DFT results

MS-B86bl predicts that Sr2MnO3F (space group P4/nmm) (remark: not the ground state) has a near-Fermi-level density of states (DOS, window half-width ≈ 0.4 eV) of 0.134 states/eV per atom, a spin polarisation near the Fermi level of 99.99 % and a maximum site-projected spin moment of 3.577 μ_B.
vdW-DF-cx gives the point defect Si(Ru)[0] (site 3 of 3) in Ti4Ru5Si (space group P4/mmm) (40-atom cell) a near-Fermi-level density of states (DOS, window half-width ≈ 0.4 eV) of 0.395 states/eV per atom.
DFT-HSE06 predicts that the point defect W(Cu) in orthorhombic SrCuO2 (12.5% W) (remark: doubtful: the cells may differ in a second way, such as a distortion that only some of them made, so their differences needn't come from the stated change) has a near-Fermi-level density of states (DOS, window half-width ≈ 0.4 eV) of 0.109 states/eV per atom.
DFT (LDA) predicts that Ge5S6 (space group C2/m) has a near-Fermi-level density of states (DOS, window half-width ≈ 0.4 eV) of 0.348 states/eV per atom.
TPSS predicts that ordered Hf0.2Ti0.8C (space group I4/m) has a near-Fermi-level density of states (DOS, window half-width ≈ 0.4 eV) of 0.158 states/eV per atom.
DFT (LDA) gives PdAl3 (space group P21/m) a near-Fermi-level density of states (DOS, window half-width ≈ 0.4 eV) of 0.278 states/eV per atom.
DFT-r2SCAN gives the point defect Pt(Pd) (site 3 of 3) in Pd5Zn6 (space group C2/m) (1 in 15) a near-Fermi-level density of states (DOS, window half-width ≈ 0.4 eV) of 0.288 states/eV per atom.
OFR2 predicts that Sn substituting for Al in Rh3CuAl2 (space group P4/mmm) (1 in 8) has a near-Fermi-level density of states (DOS, window half-width ≈ 0.4 eV) of 0.527 states/eV per atom.
optB88-vdW gives Hf substituting for Y in Y2Pt2Bi (space group P4/mbm) (1 in 12) (remark: doubtful) a near-Fermi-level density of states (DOS, window half-width ≈ 0.4 eV) of 0.430 states/eV per atom.
N12 gives La2IrRu2Ni (space group C2/m) a near-Fermi-level density of states (DOS, window half-width ≈ 0.4 eV) of 0.876 states/eV per atom and a formation energy referenced to the R-3m phases of La2Ru3Ni and La2Ir3Ni of -2.699 meV per atom.
DFT-r2SCAN gives Nb2Mn3Al (space group P63/mmc) a near-Fermi-level density of states (DOS, window half-width ≈ 0.4 eV) of 0.960 states/eV per atom, a spin polarisation near the Fermi level of -6.73 % and a maximum site-projected spin moment of 2.283 μ_B.
N12 gives the point defect Va(Ni)[0] (site 2 of 3) in PdNi3N (space group C2/m) (30-atom cell) a near-Fermi-level density of states (DOS, window half-width ≈ 0.4 eV) of 1.191 states/eV per atom.
HSEsol gives the point defect Al(In)[0] (site 1 of 2) in ordered In0.75Al0.25As (space group R-3m) (32-atom cell) a near-Fermi-level density of states (DOS, window half-width ≈ 0.4 eV) of 0.400 states/eV per atom.
HISS gives the point defect Te(Sc)[0] in Sc2SbTe (space group R-3m) (28-atom cell) a near-Fermi-level density of states (DOS, window half-width ≈ 0.4 eV) of 0.290 states/eV per atom.
vdW-DF predicts that TiMoS2SeTe (space group Pm) has a near-Fermi-level density of states (DOS, window half-width ≈ 0.4 eV) of 0.574 states/eV per atom.
DFT-PBEsol predicts that a neutral Hf-on-Ni antisite in Hf3TaNi2 (space group Fmm2) (36-atom cell) has a near-Fermi-level density of states (DOS, window half-width ≈ 0.4 eV) of 1.004 states/eV per atom.
SCAN+rVV10 gives ordered TiSbTe0.25Se0.75 (space group C2) a near-Fermi-level density of states (DOS, window half-width ≈ 0.4 eV) of 0.302 states/eV per atom.
DFT-r2SCAN gives a neutral Pt vacancy (site 1 of 4) in WMn2Pt9 (space group P4/mmm) (24-atom cell) a near-Fermi-level density of states (DOS, window half-width ≈ 0.4 eV) of 0.614 states/eV per atom, a spin polarisation near the Fermi level of 14.57 %, a net spin magnetisation per cell of 20.27 μ_B and a maximum site-projected spin moment of 4.179 μ_B.
DFT-HSE06 gives the point defect As(Ge) in Mg2YCu2Ge2 (space group R-3m) (1 in 14) a near-Fermi-level density of states (DOS, window half-width ≈ 0.4 eV) of 0.176 states/eV per atom.
r2SCAN+SOC predicts that Bi substituting for As (4-fold site) in La2Pd4As3Te (space group P-4m2) (8.33% Bi) has a near-Fermi-level density of states (DOS, window half-width ≈ 0.4 eV) of 0.441 states/eV per atom.
r2SCAN+D3(BJ) gives HfSeTe (space group C2/m) (remark: doubtful: the average over energy may be far from the value at the Fermi level itself, and can even change the other way) a near-Fermi-level density of states (DOS, window half-width ≈ 0.4 eV) of 0.105 states/eV per atom.
HISS gives Pd substituting for Cu in MgTiCu4In2 (space group P4/mmm) (1 in 16) a near-Fermi-level density of states (DOS, window half-width ≈ 0.4 eV) of 0.270 states/eV per atom.
DFT-HSE06 predicts that the point defect Ru(Co) (next to 8 Si) in MoCo3Si5 (space group I-4m2) (1 in 12) has a near-Fermi-level density of states (DOS, window half-width ≈ 0.4 eV) of 0.200 states/eV per atom.
OFR2 gives Rh substituting for Co in ZrIrCo4 (space group F-43m) (1 in 16) a near-Fermi-level density of states (DOS, window half-width ≈ 0.4 eV) of 1.185 states/eV per atom, a spin polarisation near the Fermi level of -58.39 %, a net spin magnetisation per cell of 24.45 μ_B and a maximum site-projected spin moment of 1.581 μ_B.
DFT-HSE06 gives the point defect Va(N)[0] (site 5 of 5) in Nb5WCN5 (space group Cm) (36-atom cell) a near-Fermi-level density of states (DOS, window half-width ≈ 0.4 eV) of 0.165 states/eV per atom.
DFT-HSE06 predicts that the point defect Va(Pd)[0] (site 3 of 3) in La2ScPd4Si3 (space group P-4m2) (30-atom cell) has a near-Fermi-level density of states (DOS, window half-width ≈ 0.4 eV) of 0.510 states/eV per atom.
rVV10 predicts that a neutral Zr vacancy in ZrNbTe4 (space group P-3m1) (24-atom cell) has a near-Fermi-level density of states (DOS, window half-width ≈ 0.4 eV) of 0.702 states/eV per atom.
DFT-r2SCAN gives the point defect Ag(Mg)[0] in Mg2YAg (space group Cmcm) (32-atom cell) a near-Fermi-level density of states (DOS, window half-width ≈ 0.4 eV) of 0.585 states/eV per atom.
DFT-r2SCAN predicts that a neutral Au-on-Zn antisite in NiAu2Zn (space group P4/mmm) (32-atom cell) has a near-Fermi-level density of states (DOS, window half-width ≈ 0.4 eV) of 0.458 states/eV per atom.
DFT-HSE06 gives Y4CTe2 (space group P-1) a near-Fermi-level density of states (DOS, window half-width ≈ 0.4 eV) of 0.452 states/eV per atom.
r2SCAN+SOC gives the point defect W(Nb) (site 1 of 4) in Ta2Nb4As3P3 (space group Cm) (1 in 12) a near-Fermi-level density of states (DOS, window half-width ≈ 0.4 eV) of 0.247 states/eV per atom.
DFT-HSE06 predicts that Sc2Fe3Ir (space group R-3m) has a near-Fermi-level density of states (DOS, window half-width ≈ 0.4 eV) of 0.293 states/eV per atom, a spin polarisation near the Fermi level of -6.20 % and a maximum site-projected spin moment of 3.071 μ_B.